DFT results

HSE predicts that the Zr–B complex (Zr_Al–B_Al) in AlN (charge -1, spin 1, about Cs symmetry, nucleus: N with 3 Al at 1.83 to 1.85 Å and 1 Zr at 2.40 Å, 2.4 Å from the atom with the most spin) (remark: sensitive to the k-mesh) has a ¹⁴N A-tensor eigenvalue of smallest magnitude of 1.36 MHz, a ¹⁴N HFC principal value Aii (second largest in magnitude) of 3.56 MHz, a ¹⁴N hyperfine A-tensor eigenvalue with the largest absolute value of 4.19 MHz and a part of the ¹⁴N hyperfine constant a_iso due to core-electron spin polarization of -0.63 MHz.